DFT results

Compound	Space group	Method	Lowest optical phonon frequency at Γ (imaginary shown as negative) [cm-1]
SnCd3SeTe3	R3m	PBEsol	26.16